| compound | space group | case | theory | remark | result |
|---|---|---|---|---|---|
| product complex of the gas-phase abstraction TaH3Cp2 + Br → TaH2Cp2 + HBr | - | 2S+1 = 2 | PW6B95-D3(BJ)//ωB97X-D3(BJ) | not checked against measurements; strong spin-orbit coupling is left out | ΔH_298 with respect to the isolated reactants -133.2 kJ/mol |
| Fe-doped Σ3 (112)[1-10] symmetric tilt grain boundary in bcc Mo | - | most favorable segregation site, 1 solute per 0.73 nm² | r2SCAN meta-GGA | - | nearest Mo neighbor distance of the Fe solute 2.67 Å; Bader charge of the iron solute -0.07 e; Hirshfeld magnetic moment on the Fe solute atom 2.71 Bohr magnetons; V_Vor(Fe solute) 15.5 Å³ |
| the reaction Ir(MeCp)(chd)* → Ir(chd)* + (MeCp)* on Ir(111) precovered with 5.6 CO per nm² | - | 1.61 nm² cell, chd: 1,3-cyclohexadiene | harmonic transition-state theory on RPBE//rev-vdW-DF2 | DFT didn't follow the whole path | 300 °C reverse rate constant per site at unit coverages, log10(k/s⁻¹) -10.5 |
| F diffusion along the Σ9 (221)[1-10] symmetric tilt grain boundary in fcc Rh | - | - | DFT (PBEsol) | the same calculation in r2SCAN missed its lab check | diffusion barrier of the F_RhV_Rh pair along [1-10] 0.92 eV; diffusion barrier of the F_RhV_Rh pair along [11-4] 1.19 eV; interstitial F migration energy along [1-10] 0.09 eV; interstitial F migration energy along [11-4] 2.50 eV |
| wurtzite InN | P63mc | C on N's site, neutral, 1 unpaired electron, 1e20 defects/cm³, 300 K, relaxation-time approximation | HSE06 (partly with r²SCAN force constants) + T-matrix and Boltzmann transport | the same calculation in r2SCAN missed its lab check; leaves out scattering by the defect's spin or reorientation; rough, as its electronic state depends on the k-points | frequency at which the cumulative κ_L reaches 50% of its total 3.3 THz; cutoff phonon mean free path for 50% accumulation of κ_lat 110 nm |
| NiAl | Pm-3m | randomly placed Cu atoms on Ni sites, 6.1 per 100 lattice sites, or 12% of the Ni sites | r²SCAN on PBEsol geometries | - | approximate percentage of the projected density of states at E_F on Ni atoms 86 %; approximate percentage of the projected density of states at E_F on Al atoms 10 %; approximate percentage of the projected density of states at E_F on Cu atoms 4 % |
| Si(100)-(2×1), with one H on each dimer atom | - | reaction Si-H* + Cu(hfac)2 → Si-Cu(hfac)* + Hhfac (ligand exchange on a hydrogen-ended surface), 1.18 nm² cell | transition-state theory on r²SCAN+rVV10 | not checked against measurements; crowded by its periodic images; the products lie above the transition state | base-10 logarithm of the rate constant (s⁻¹) at 100 °C, with the adsorbed state as the initial state -2.1; base-10 logarithm of the rate constant (s⁻¹) at 200 °C, with the adsorbed state as the initial state 1.2; base-10 logarithm of the rate constant (s⁻¹) at 300 °C, with the adsorbed state as the initial state 3.3; base-10 logarithm of the rate constant (s⁻¹) at 400 °C, with the adsorbed state as the initial state 4.7 |
| amorphous GaZnO_x (Ga/Zn = 2/1) | - | O atom (bonded to 2 Ga and 1 Zn; 3.94 Å from the defect) at interstitial H (charge +1; as a hydroxyl; nearest metals Ga at 2.3 Å, Zn at 2.6 Å, Zn at 2.6 Å, Ga at 3.1 Å and Zn at 3.1 Å) | r2SCAN meta-GGA | such values missed their lab check; a learned potential made the glass | NQCC C_Q for ¹⁷O -4.45 MHz; quadrupole asymmetry parameter η 0.70 |
| rutile GeO2 | P42/mnm, tetragonal | zinc dopant on a germanium site, charge 0, spin 1, about Cs symmetry, nucleus: O with 2 Ge at 1.95 to 1.97 Å and 1 Zn at 2.09 Å, with the most spin | r²SCAN on HSE06 geometries | - | ¹⁷O quadrupole coupling constant 0.89 MHz; local spin population from Voronoi analysis 0.528 electrons |
| bilayer of HfSSe (S-Hf-Se from the bottom) on HfS2 in AbC BaC stacking | - | stacking notation starts at the bottom, capitals mark anions, common in-plane lattice imposed on the layers | rev-vdW-DF2 | not checked against measurements; sensitive to the choice of valence shells | relative energy ΔE (reference: AbC AcB stacking) -1.35 meV per unit cell; spacing of the atomic planes bounding the van der Waals gap 3.017 Å |
| interstitial hydrogen near the HfO2/Ge(001) heterointerface | - | 0.4 Å into the Ge from interface 2, the lower (001) face of Ge against HfO2, bonded to 1 O at charge +1, bonded to 1 O at charge -1, Fermi level at the VBM of Ge, against H2 molecules | HSE06 hybrid DFT | one site in one model; includes a wider rearrangement of the stack; the H stays a proton, with its electrons on the stack's own atoms; its depth differs with its charge; not checked against measurements | formation energy of the -1 charge state 0.87 eV |
| bare Co(0001) | - | band of the bend of CH bonded to two C and Co (the 3rd highest in wavenumber of 3 such; 2 modes per cell) at the reacting site after the step aniline → NHPh* + H* (aniline dissociates at a bond to H), 0.8 nm² cell | r²SCAN+rVV10 | the product may have lower forms | portion of the band attributable to the stated motion 75 % |
| RhF5···SiCl3F product complex formed by gas-phase abstraction from RhF6 by SiCl3 | - | triplet state | ωB97M-V//ωB97X-D3(BJ) | not checked against measurements | ΔH_298 with respect to the isolated reactants -563.1 kJ/mol |
| the reaction AlCl3* + CuCl* → AlCl4* + Cu* on Al/Cu-terminated η2-CuAl(001) (axes b < c < a) | - | - | r²SCAN+rVV10//rev-vdW-DF2 | the same calculation in rev-vdW-DF2 missed its lab check; only an estimate, as no saddle converged; further bonds break past the saddle; the top lies below the separated reactants or products | E_TS − E_IS, with the reactants adsorbed separately as the initial state 0.72 eV |
| O-deficient site (V_O) with added F close to the a-Hf0.5Zr0.5O2/a-SiO2 interface | - | 1.2 Å into the a-Hf0.5Zr0.5O2 from interface 1 | HISS | one site in one model; not checked against measurements | binding energy E_b referenced to an isolated F atom, positive for a bound state, with the defect charge unchanged at +1 6.99 eV; F binding energy with E_F at the conduction band edge of a-Hf0.5Zr0.5O2 (free-atom reference, positive = bound) 5.25 eV |
| orthorhombic LuSi | Cmcm, orthorhombic | randomly placed Si atoms on Lu sites, c = 6.2/100 per lattice site, or 12% relative to Lu sites only, static ions, directional average | r²SCAN + Kubo-Greenwood on PBEsol geometries | many defects may have changed form on relaxing | residual (zero-temperature) resistivity 125 μΩ·cm; ρ_res/c (c = defect concentration) 20 μΩ cm per % of sites |
| amorphous InZnO_x (In/Zn = 1/1) | - | In atom (bonded to 5 O; 2.56 Å from the defect) at interstitial H (charge +1; as a hydroxyl; nearest metals Zn at 2.5 Å, Zn at 2.5 Å, In at 2.6 Å, Zn at 2.9 Å and Zn at 2.9 Å) | HSE06 on r²SCAN geometries | such values missed their lab check, which had only other elements; a learned potential made the glass; the sign means little, as η is near 1 | indium-115 quadrupolar coupling C_Q -250 MHz |
| adsorbed SiH3Cl on the mixed Ni/Si-terminated (111) surface of NiSi with an ethylcyclopentadienyl (EtCp) precoverage of 1.9 per nm² | - | 1.54 nm² of surface per periodic cell | rev-vdW-DF2 | an adsorbed state may be short-lived | shortest Si–Ni bond length between adsorbate and surface 2.35 Å; shortest bond from adsorbate Si to surface Si 2.67 Å; shortest H–Ni bond length between adsorbate and surface 1.52 Å; longest silicon-hydrogen bond length in the adsorbate 1.81 Å; length of the Si–Cl bond in the adsorbed state 2.16 Å |
| wurtzite GaN | P63mc, hexagonal | calcium dopant on a gallium site paired with a zinc dopant on a gallium site, minimum-energy configuration at every charge state | HSE06 hybrid DFT | not checked against measurements | hydrostatic strain-induced shift in formation energy for charge state q = -1 at ΔV/V = -1.5%, with E_F at the valence band maximum 238 meV; hydrostatic strain-induced shift in formation energy for charge state q = -1 at ΔV/V = +1.5%, with E_F at the valence band maximum -236 meV; E_form(ε_biax = -2%) − E_form(ε_biax = 0), (001) plane, q = -1, E_F = E_V 494 meV; E_form(ε_biax = +2%) − E_form(ε_biax = 0), (001) plane, q = -1, E_F = E_V -696 meV; ΔE_form (-1% strain, uniaxial stress ∥ [100], q = -1, E_F at VBM, most stable orientation) 47 meV; ΔE_form (+1% strain, uniaxial stress ∥ [100], q = -1, E_F at VBM, most stable orientation) -132 meV |
| unmodified MgO (100) surface | - | ordered monolayer of the phosphonic acid C6H7O3P (R-PO(OH)2 → RPO3H* + H*, R = phenyl, H* on a surface anion), coverage 3.79 molecules nm⁻², 2 per surface cell | rev-vdW-DF2 | this kind of calculation missed its lab check; such changes were mostly too negative; protons moved, so the layer isn't quite the equation's product; the molecules pull a cation off the surface, and may etch it | work function shift ΔΦ on coating (vacuum-level step, excluding band bending) -0.69 eV |
| cubic In2O3 | - | bromine dopant on an oxygen site, M_tot = 1 μ_B at q = +2, M_tot = 0 μ_B at q = +1 | HSE06 + one-dimensional multiphonon theory | the host also self-traps holes; the repulsion is overstated; such values missed their lab check badly, and real capture can be far faster | direct non-radiative multiphonon capture cross-section for holes at 300 K, defect initially in charge state +1 1.6e-22 cm²; direct non-radiative multiphonon capture cross-section for holes at 450 K, defect initially in charge state +1 2.5e-21 cm²; nonradiative hole capture coefficient at 300 K, direct multiphonon emission, for a centre initially in charge state +1 8.2e-16 cm³/s; activation energy of the hole capture cross section near 300 K for charge state +1 0.20 eV |
| zinc-blende Si0.5Ge0.5 | - | tin dopant on a germanium site paired with a silicon-site vacancy, an ordered alloy, charge 0, spin 1, about C3v symmetry, nucleus: Si with 4 Ge at 2.40 Å, 6.09 Å from the atom with the most spin, mean of 6 alike | HSE06 hybrid DFT | the ground state is unsure; probably depends on the cell's size; the isotropic part lacks core polarization | weakest principal silicon-29 hyperfine coupling -1.65 MHz; intermediate-magnitude principal value of the ²⁹Si hyperfine tensor -1.77 MHz; ²⁹Si principal hyperfine coupling constant of largest magnitude -4.49 MHz |
| amorphous In-Ga-Zn-O (In:Ga:Zn = 3:1:1) | - | Ga atom (bonded to 4 O at 1.82 to 1.87 Å), sample 6, generated by quenching, no defect introduced | LAK on r²SCAN geometries | such values missed their lab check; a learned potential made the glass | ⁷¹Ga C_Q 16.0 MHz |
| EtCp release from Al(CH3CH(CH2)CH3)2(EtCp)* to Al(CH3CH(CH2)CH3)2* on RuAl(110) terminated by both Al and Ru, with the EtCp remaining adsorbed as EtCp* | - | - | r²SCAN+rVV10//rev-vdW-DF2 | the same calculation in rev-vdW-DF2 missed its lab check; an adsorbate's ring lies on the surface, and has nearly left its metal; the slab's lower magnetic state isn't used | activation energy (E_a) relative to the adsorbed reactant state 0.35 eV |